First-principles data

r²SCAN predicts that CoFe₃Nb₂ (P6₃/mmc, No. 194) has a maximum magnetic moment on an individual atom of 2.62 Bohr magnetons, a magnetization of 1.27 T, an abs(P(EF)) of 18 % and an energetic preference for ferromagnetism over the lowest-lying alternative ordering of 4 meV per magnetic atom.
r²SCAN gives IrLa₄O₇ (C2/m, No. 12) a crystallographic density Dx of 7.66 g/cm³, a cohesive energy Ec of 6.71 eV atom⁻¹ and a total density of states (TDOS) at EF of 0.17 per eV per atom.